Task: estimate the r²SCAN result for rhombohedral Ni3Mn(0001) (space group R-3m) (film 16.2 angstroms in thickness).
Answer: magnetic moment 1.5 μB per atom

Q: What does PBEsol give for orthorhombic GdSr2O4(010) (space group Pbam) (film 15.1 angstroms in thickness)?
A: The magnetic moment is 0.9 μB per atom.

Q: What does PBEsol give for the (110) surface of Co4PtAl5 (space group P4/mmm) (4.0 Å film) (remark: doubtful)?
A: The magnetic moment is 0.3 μB per atom.

Q: What does PBEsol give for a (010) film of TiVO4 (about 8 Å thick ({100} on the underlying tetragonal axes), with S for the outermost O)?
A: The magnetic moment is 0.2 μB per atom.

Task: estimate the PBEsol result for rhombohedral CuRuSr2O6 (space group R3).
Answer: magnetic moment 0.1 μB per atom

Q: What does HISS give for tetragonal dicobalt boride(100) (space group I4/mcm) (film 9.8 angstroms in thickness)?
A: The magnetic moment is 1.0 μB per atom.

Task: estimate the PBEsol result for Pt2Ni (space group I4/mmm).
Answer: magnetic moment 0.5 μB per atom

Q: What does PBEsol give for tetragonal PtNiCo8Pd2Cu4 (space group I4/mmm)?
A: The magnetic moment is 0.9 μB per atom.

Task: estimate the r²SCAN result for monoclinic Ni2Pt3Co(100) (space group C2/m) (film 12.9 angstroms in thickness).
Answer: magnetic moment 0.8 μB per atom

Q: What does r²SCAN give for monoclinic SnBi2FeO6 (space group P2_1/c)?
A: The magnetic moment is 0.4 μB per atom.

Q: What does r²SCAN give for monoclinic InRuO4(010) (space group P2/c) (film 11.4 angstroms in thickness) (remark: not the ground state; doubtful: two programs disagree under PBEsol)?
A: The magnetic moment is 0.5 μB per atom.

Q: What does r²SCAN give for Cd4La3GdPd8 (space group R-3m)?
A: The magnetic moment is 0.5 μB per atom.

Q: What does r²SCAN+rVV10 give for a sheet of CoRe2O8 (space group P-3m1) (2 layers)?
A: The magnetic moment is 0.3 μB per atom.

Q: What does HSE06 give for orthorhombic Ag5Pt2Ni2 (space group Immm)?
A: The magnetic moment is 0.3 μB per atom.

Q: What does N12 give for tetragonal MnK2I5Cl (space group I4mm)?
A: The magnetic moment is 0.3 μB per atom.

Task: estimate the HSE06 result for the (100) surface of NiTa2O6 (space group P42/mnm) (4.7 Å film).
Answer: magnetic moment 0.2 μB per atom